Calculated properties

When the (001) surface of Na5GaGe2 (P21/m) (8.1 Å film) is calculated with HISS, the E_vac − E_CBM is 2.09 eV. When the (100) surface of monoclinic Lu2O3 (C2/m) (11.2 Å film) is calculated with r2SCAN, the E_vac − E_CBM is 1.66 eV. As measured, Lu2O3 (Ia-3) has an electron affinity of 2 eV. When WTiO4(110) surface (Pmc21) (3.6 Å thick film) is calculated with r2SCAN, the E_vac − E_CBM is 4.35 eV. When Pb2CdSnSe4(11-20) surface (R3m) (6.3 Å thick film) is calculated with SG4, the E_vac − E_CBM is 4.24 eV. When SrCO3(110) surface (Ama2) (8.0 Å thick film) is calculated with LDA, the E_vac − E_CBM is 1.32 eV. We ran HSE06 on Sr2MgRhO6(100) surface (I4/m) (5.5 Å thick film) (remark: not the ground state) and found that its E_vac − E_CBM is 4.79 eV. We ran HSE12s on CdGaSbTe(11-20) surface (R3m) (8.8 Å thick film) and found that its E_vac − E_CBM is 3.63 eV. When a 2D sheet of NbTeSeI2 (C2/m) (layer number N = 1) is calculated with rev-vdW-DF2, the E_vac − E_CBM is 4.02 eV.